According to r2SCAN ΔSCF on r2SCAN+rVV10 geometries, a surface O atom (bonded to 3 Zn, and to Ga of the adsorbate; 1.7 Å below the adsorbate-free surface's top heavy atom) beside reacted GaEt3 (split into C4H10Ga (on O) and C2H5 (on Ga)) on bare amorphous InGaZnO4 (coverage 0.86 per nm²) (remark: its lab check passed, but had no case like this; one small patch, and a learned potential made the glass; other products may be lower) has a binding energy E_b of the oxygen 1s level with respect to the vacuum level of the surface without adsorbates (calibrated to one measured line) of 536.03 eV, a XPS chemical shift of O 1s from the substrate component of -0.01 eV, an O 1s BE shift from the substrate line (initial-state part only) of 0.00 eV and a final-state (screening) contribution to the O 1s binding energy shift from the substrate line of -0.01 eV. According to transition-state theory on HSE06-D3(BJ)//r2SCAN+rVV10, H2 adsorbed on amorphous SiO2 with 4.1 OH per nm², carrying the product of O-H* + Mo(NtBu)2(NMe2)2 → O-Mo(NtBu)2(NMe2)* + HNMe2 (1.45 nm² cell) (remark: not checked against measurements; one patch of a glass that a learned potential made; the slab has a lower form) has a base-10 logarithm of the rate constant for desorption of the intact molecule in s⁻¹ at 150 °C of 12.5, a base-10 logarithm of the rate constant for desorption of the intact molecule in s⁻¹ at 250 °C of 12.5, a base-10 logarithm of the rate constant for desorption of the intact molecule in s⁻¹ at 350 °C of 12.5 and a base-10 logarithm of the rate constant for desorption of the intact molecule in s⁻¹ at 450 °C of 12.5. According to RPBE//rev-vdW-DF2, the elementary step N2H4* + O* ⟶ NH2NH* + OH* on O-precovered Ru(0001) at 5.9 O per nm² (lateral cell area: 1.02 nm²) (remark: not checked against measurements) has an energy of reaction with all species adsorbed separately of 0.02 eV. According to HSE06-D3(BJ)//r2SCAN+rVV10, the reaction Hf* + NH3(g) → Hf(NH3)* at a top Hf atom (originally bonded to 4 O and 3 Cl) on Cl-covered monoclinic HfO2(-111), 9.2 Cl atoms/nm² (A = 1.31 nm² per surface cell) (remark: not checked against measurements; includes the strain of a crowded layer; may include a rearrangement of the surface) has a reaction energy of ligand uptake of -1.35 eV.